Formula  Symmetry  Method  Result
Bi₃Sr₅Ba₂P₂  I4/mmm  r²SCAN+rVV10  imaginary dielectric function ε2 (interband only) at 0.5 eV 13; imaginary dielectric function ε2 (interband only) at 0.75 eV 5.5; imaginary dielectric function ε2 (interband only) at 1 eV 4.0; imaginary dielectric function ε2 (interband only) at 1.25 eV 1.8; imaginary dielectric function ε2 (interband only) at 1.5 eV 0.56; imaginary dielectric function ε2 (interband only) at 2 eV 3.4
Sc5ZrN4  C2/m  r2SCAN  imaginary dielectric function ε2 (interband only) at 3 eV 5.2; imaginary dielectric function ε2 (interband only) at 5 eV 6.1
GaAg₃Ca₂Ge₄  P-4m2  r2SCAN  imaginary dielectric function ε2 (interband only) at 3 eV 15; imaginary dielectric function ε2 (interband only) at 5 eV 5.6
Zr₂ScYAs₄  P2/m  r2SCAN  imaginary dielectric function ε2 (interband only) at 0.5 eV 9.7; imaginary dielectric function ε2 (interband only) at 0.75 eV 10; imaginary dielectric function ε2 (interband only) at 1 eV 7.4; imaginary dielectric function ε2 (interband only) at 1.25 eV 7.0; imaginary dielectric function ε2 (interband only) at 1.5 eV 7.3; imaginary dielectric function ε2 (interband only) at 2 eV 8.7
AlAg₆  I4/mmm  r2SCAN  imaginary dielectric function ε2 (interband only) at 3 eV 4.3; imaginary dielectric function ε2 (interband only) at 5 eV 3.5
W₃Te₄  R-3  r²SCAN+rVV10  imaginary dielectric function ε2 (interband only) at 3 eV 11; imaginary dielectric function ε2 (interband only) at 5 eV 14
Sn₄AuAg₃Sr₂  P-4m2  r2SCAN  imaginary dielectric function ε2 (interband only) at 0.5 eV 57; imaginary dielectric function ε2 (interband only) at 0.75 eV 35; imaginary dielectric function ε2 (interband only) at 1 eV 31; imaginary dielectric function ε2 (interband only) at 1.25 eV 18; imaginary dielectric function ε2 (interband only) at 1.5 eV 9.3; imaginary dielectric function ε2 (interband only) at 2 eV 7.5
Zn₂Ti₃Sc₂  R3m  r2SCAN  imaginary dielectric function ε2 (interband only) at 3 eV 14; imaginary dielectric function ε2 (interband only) at 5 eV 5.6
Al₉Au₂Ca₃  Immm  r2SCAN  imaginary dielectric function ε2 (interband only) at 3 eV 15; imaginary dielectric function ε2 (interband only) at 5 eV 5.0
InZn  P2₁/m  r2SCAN  imaginary dielectric function ε2 (interband only) at 0.5 eV 58; imaginary dielectric function ε2 (interband only) at 0.75 eV 52; imaginary dielectric function ε2 (interband only) at 1 eV 39; imaginary dielectric function ε2 (interband only) at 1.25 eV 29; imaginary dielectric function ε2 (interband only) at 1.5 eV 36; imaginary dielectric function ε2 (interband only) at 2 eV 31
Ga₂Cu₂Pd₂ZrHf  P-4m2  r2SCAN  imaginary dielectric function ε2 (interband only) at 0.5 eV 5.9; imaginary dielectric function ε2 (interband only) at 0.75 eV 24; imaginary dielectric function ε2 (interband only) at 1 eV 29; imaginary dielectric function ε2 (interband only) at 1.25 eV 29; imaginary dielectric function ε2 (interband only) at 1.5 eV 25; imaginary dielectric function ε2 (interband only) at 2 eV 17
Rh₂ErSi₂  I4/mmm  r2SCAN  imaginary dielectric function ε2 (interband only) at 3 eV 9.5; imaginary dielectric function ε2 (interband only) at 5 eV 7.1